Simulation summary

An O atom (bonded to 3 Ga; 3.30 Å from the defect) at interstitial H (charge +1; as a hydroxyl; nearest metals Ga at 2.3 Å, Ga at 2.6 Å, In at 2.7 Å, Ga at 2.9 Å and Ga at 3.1 Å) in amorphous InGaZnO4 of low density (4.75 g/cm³) was studied in r²SCAN (remark: not checked against measurements; a learned potential made the glass; includes a lasting rearrangement of the glass; without the cell's charged background, about 0.2 eV higher per unit of positive charge; with the core hole its sign may differ), where its initial-state O 1s binding energy relative to the average for oxygen in the defect-free film equals 0.65 eV and its initial-state O 1s core-level binding energy shift relative to the same atom in the defect-free structure equals 0.17 eV.